| crystal | space group | case | theory | result |
|---|---|---|---|---|
| B4C | Cm | at 300 K | DFT-r2SCAN | cubic forces at classical thermal displacements percent of harmonic 12; four phonon percent of heat carrying phonons scattering 1; tunnelling percent of conductivity 0.00 |
| BSc3Sn | Pm-3m | - | PBEsol with spin–orbit coupling | electron phonon coupling lambda 0.16; three lowest branches share of lambda 6 %; superconducting temperature 0.00 K; superconducting temperature anisotropic 0.00 K; Sommerfeld coefficient with phonon enhancement 4.1 mJ/(K² mol of formula units); states of both spins at Fermi level 0.30 per eV per atom |
| BBrO3Pb2 | P321 | at a temperature of 300 K | DFT-r2SCAN | lattice thermal conductivity (a) 1.1 W/(m K); lattice thermal conductivity (b) 1.1 W/(m K); lattice thermal conductivity (c) 0.54 W/(m K) |
| Ba5Mn3O12F | P63/m | - | DFT-HSE06 | electronic permittivity 3.31; refractive index 1.82; birefringence 0.017; reflectance below the gap 0.084; electronic polarisability 38.1 Å³ per formula unit |